First-principles data

Task: estimate the PBEsol+DMFT result for ZrTiZn (I4mm, no. 107) (fixed ZrTiAg cell).
Answer: largest screened d-shell local moment in the paramagnetic phase 0.301 μB, largest equal-time local magnetic moment of any d shell 1.704 μB and mass enhancement factor 1.191

Task: estimate the PBEsol+DMFT result for LaMnSbO6 (P312) (-3% biaxial strain in the (10-10) plane).
Answer: largest screened d-shell local moment in the paramagnetic phase 2.957 μB and largest equal-time local magnetic moment of any d shell 3.156 μB